First-principles data

Q: What does r2SCAN meta-GGA give for Mg2Si2PSbAs2 in C2 (+1.5% biaxial strain in the (001) plane) (remark: doubtful)?
A: The static dielectric constant is 12.

Q: What does r2SCAN meta-GGA give for As1 Ga1 In1 P1 in P3m1, No. 156?
A: The lattice constant a is 4.077 Å, the lattice constant c is 20.23 Å, the density is 4.969 g/cm³, the mean distance to the nearest neighbour is 2.470 Å, the shortest distance from P to its first shell of neighbours is 2.370 Å and the longest distance from P to its first shell of neighbours is 2.566 Å.

Task: estimate the r2SCAN+rVV10 result for Al1 Pt1 Sr2 in R3m, No. 160.
Answer: formation energy -0.7 eV/atom

Q: What does mBEEF give for tetrafluorogermane (GeF$_{4}$) in I$\bar{4}$3m, No. 217?
A: The computed band gap is 6.4 eV.